## TiCl2 on Al-terminated Al3Ti(110)
optB88-vdW//rev-vdW-DF2 results
remark: the same calculation in rev-vdW-DF2 missed its lab check
reaction energy of formation from solid titanium, gaseous HCl and gaseous H2: -3.75 eV

## gas-phase reaction TiCl3(OtBu) → TiCl3(OH) + Me2C=CH2
transition-state theory on ωB97M(2)//PBE0-D3(BJ) results
remark: not checked against measurements
log10 k_uni (s⁻¹) in the high-pressure limit at 200 °C: -3.5
log10 k_uni (s⁻¹) in the high-pressure limit at 300 °C: -0.5
log10 k_uni (s⁻¹) in the high-pressure limit at 400 °C: 1.7

## 3C-silicon carbide (F-43m), K-on-C substitution (KC), defect charge of +3
r2SCAN + T-matrix results
remark: not checked against measurements; the defect's scattering is probably a little low; a weak resonance can come from the cell's size
ν_res for phonon scattering: 3.2 THz

## cubic dysprosium oxide, Si-on-O substitution (SiO)
HSE06 results
remark: a charge may not be stable; the host's gap may be too narrow; 4f levels left out
charge-state transition level (5+/4+) referenced to the VBM: 2.15 eV
charge-state transition level (5+/4+) under the CBM: 3.33 eV

## gas-phase reaction NbCl5 → NbCl4 + Cl
ωB97M-V//PBE0-D3(BJ) results
remark: not checked against measurements
enthalpy of bond dissociation at 298 K: 267.1 kJ/mol
ΔG (298 K, 1 bar): 222 kJ/mol
ΔG (500 K, 1 bar): 193 kJ/mol
ΔG (700 K, 1 bar): 163 kJ/mol

## two H trapped at one O vacancy in amorphous In–Ga–Zn–O with an In:Ga:Zn cation ratio of 3:2:1
r2SCAN results
remark: a learned potential made the glass; not checked against measurements
standard deviation over sites of the reaction energy per H for filling the vacancy from H2 gas, charge state 0 empty and 0 filled, Fermi level at the CBM: 0.23 eV
standard deviation over sites of the reaction energy per H for filling the vacancy from H2 gas, charge state +2 empty and 0 filled, Fermi level at the CBM: 0.27 eV

## the gas-phase ion-pair formation e⁻ + SiF3(hfac) → SiF2(hfac)⁺ + F⁻ + e⁻, hfac: hexafluoroacetylacetonato
B2GP-PLYP-D3(BJ)//ωB97X-D3(BJ) results
remark: not checked against measurements
thermochemical threshold at 0 K: 9.07 eV

## gas-phase dissociative ionization e⁻ + Zr(NEtMe)3 → Zr(NEtMe)2⁺ (rearranged) + NEtMe + 2 e⁻
r2SCAN-D4//ωB97X-D3(BJ) results
remark: not checked against measurements
thermochemical threshold at 0 K: 8.66 eV